DFT results

Calculations on Fr2AgAuCl6 (space group I4/mmm) with r²SCAN+rVV10 yield a density of states effective mass for electrons of 2.6 m0, a N_C (300 K) of 1e+20 cm⁻³, an energy of the next conduction band above the lowest one of 3.34 eV, a hole mass of 0.49 m0, a hole density-of-states effective mass of 1.4 m0 and a hole effective density of states (Nv) at 300 K of 4e+19 cm⁻³.
Calculations on ZnFe2V3O11 (space group P-1) with r²SCAN+U yield a magnetization M of 0.00 μB per atom.
Calculations on NpH3 (space group Cmc21, no. 36) with DFT (r2SCAN) yield a CBM effective mass of 1.40 m0.
Calculations on CsAmS2O8 (space group P-3, no. 147) with DFT (r2SCAN) yield a shortest S–O bond length of 1.45 Å, a shortest Am–O bond length of 2.34 Å and a shortest Cs–O bond length of 3.27 Å.
Calculations on CaRh2Zn2B (space group P4/mmm) with DFT (r2SCAN) yield a C11 of 302 GPa, a C12 of 72.1 GPa, a C13 of 54.9 GPa, a C33 of 187 GPa, a C44 of 45.2 GPa and a C66 of 76.8 GPa.
With DFT (r2SCAN), we obtain for Zr2CdNaF11 (space group C2/m, no. 12) a convex hull distance ΔE_hull of 12 meV per atom, a cohesive energy (E_coh) of 5.16 eV/atom and a density of 3.80 g/cm³.
With DFT (r2SCAN), we obtain for Pt2FeGa (space group P4/mmm) a 450 nm reflectance of 55 %, a 550 nm reflectance of 55 %, a 633 nm reflectance of 56 % and a 650 nm reflectance of 55 %.
With DFT (r2SCAN), we obtain for CsRb2HgF6 (space group P21/c) a b-axis hole effective mass of 20 m0 and an a-axis hole effective mass of 24 m0.
Calculations on AlAg2KF6 (space group R-3, no. 148) with DFT (r2SCAN) yield a density of states effective mass for electrons of 0.57 m0, a N_C (300 K) of 1.1e+19 cm⁻³, an energy of the next conduction band above the lowest one of 3.32 eV, a hole density-of-states effective mass of 45 m0, a hole effective density of states (Nv) at 300 K of 7.5e+21 cm⁻³ and a ΔE(VB1–VB2) of 0.00 eV.
With DFT (r2SCAN), we obtain for Re3Nd2B6 (space group C2/c, no. 15) a C11 of 440 GPa, a C12 of 147 GPa, a C13 of 122 GPa, a C22 of 392 GPa, a C23 of 139 GPa and a C33 of 387 GPa.
With DFT (r2SCAN), we obtain for ScYAs2 (space group P4/mmm, no. 123) a Bader volume averaged over Y sites of 14.8 Å3, a Bader volume averaged over Sc sites of 11.9 Å3 and a Bader volume averaged over As sites of 32.2 Å3.
Calculations on CdKAs (space group P4/nmm, no. 129) with r²SCAN+rVV10 yield a ΔE(VB1–VB2) of 0.00 eV.
Calculations on AlZnNi6 (space group P4/mmm, no. 123) with DFT (r2SCAN) yield a Drude plasma energy ħΩ_p of 4.94 eV, a Fermi velocity v_F (rms) of 4.30 ×10⁵ m/s, a product of resistivity and mean free path of 9.81 ×10⁻¹⁶ Ω m², a min. plasma freq. of 4.72 eV, a maximum plasma energy ħω_p of 5.05 eV and a resistivity × MFP along the best axis of 9.55 ×10⁻¹⁶ Ω m².
With DFT (r2SCAN), we obtain for PtRhHfSc (space group F-43m, no. 216) a mean atoms-in-molecules (AIM) charge on Sc of 1.63 e, a mean atoms-in-molecules (AIM) charge on Hf of 1.73 e, a mean atoms-in-molecules (AIM) charge on Rh of -1.44 e and a mean atoms-in-molecules (AIM) charge on Pt of -1.92 e.
With DFT (r2SCAN), we obtain for γ-ZrH a mean atoms-in-molecules (AIM) charge on Zr of 0.90 e and a mean atoms-in-molecules (AIM) charge on H of -0.89 e.
Calculations on Ni2ScCaSi4 (space group Amm2, no. 38) with DFT (r2SCAN) yield a n(Sc 3d) per atom summed over filled states of 1.9, a band center ε_3d − E_F of occupied Sc states of -2.27 eV, a n(Ni 3d) per atom summed over filled states of 8.9, a band center ε_3d − E_F of occupied Ni states of -2.66 eV, a n(Si 3p) per atom summed over filled states of 3.2 and a band center ε_3p − E_F of occupied Si states of -3.77 eV.
With DFT (r2SCAN), we obtain for Pd2CaBa (space group R-3m, no. 166) a (ρλ)_max (worst transport axis) of 58.8 ×10⁻¹⁶ Ω m².
Calculations on VNbB3 (space group Cmcm, no. 63) with DFT (r2SCAN) (remark: metallic, and in good metals electrons carry most of the heat) yield a ratio of bulk modulus to shear modulus of 1.26, a longitudinal sound velocity of 9.70 km/s, a transverse acoustic velocity of 6.03 km/s, a mean sound velocity v_m of 6.64 km/s, a θ_D of 945 K and a minimal lattice thermal conductivity (k_min) of 2.8 W m⁻¹ K⁻¹.
With DFT (r2SCAN), we obtain for Al9IrBa (space group P63/mmc, no. 194) an interband ε_2 at 3 eV of 19 and an interband ε_2 at 5 eV of 5.4.
With DFT (r2SCAN), we obtain for YScO2 (space group R-3m) a wavelength of the dip in reflectivity of 420 nm and a dip reflectance of 10 %.
With DFT (r2SCAN), we obtain for SnAgLa2 (space group Fm-3m, no. 225) a density of states at the Fermi energy including spin-orbit interaction of 0.44 per eV per atom.
With r²SCAN+rVV10, we obtain for RbTcH2Cl8 (space group P-1) an E_form of -1.05 eV/atom.
With DFT (r2SCAN), we obtain for In5Cu2Sc4 (space group P2/m, no. 10) a n(Sc 3d) per atom summed over filled states of 1.9, a band center ε_3d − E_F of occupied Sc states of -1.75 eV, a n(Cu 3d) per atom summed over filled states of 9.6, a band center ε_3d − E_F of occupied Cu states of -3.61 eV, a n(In 5s) per atom summed over filled states of 1.2 and a band center ε_5s − E_F of occupied In states of -5.71 eV.
With DFT (r2SCAN), we obtain for IrCaSb2 (space group P4/nmm, no. 129) a Drude plasma energy ħΩ_p of 4.84 eV, a Fermi velocity v_F (rms) of 7.73 ×10⁵ m/s, a product of resistivity and mean free path of 18.4 ×10⁻¹⁶ Ω m², a min. plasma freq. of 2.22 eV, a maximum plasma energy ħω_p of 5.71 eV and a resistivity × MFP along the best axis of 13.9 ×10⁻¹⁶ Ω m².